First-principles data

the high-k/metal gate stack of TiN, 1.8 nm HfO$_{2}$ and 0.5 nm interfacial SiO$_{2}$ whose cap plane contains 1 Al, oxygen plane 3 N and contact plane 4 W was studied in VASP (PBE), where its threshold voltage equals -0.581 V, its log₁₀ of the gate dielectric leakage equals 0.835 A/cm², its channel charge per unit area equals 25.7 10¹²/cm² and its EWF equals 3.61 eV.